Simulation summary

compound; space group; system; method; computed minimum direct band gap [eV]
Rb2CaZn2S4; #12; -; revM11; 8.361
V2MoO8; #35; +1.5% uniaxial strain along [100], other dimensions held; HSE06; 2.525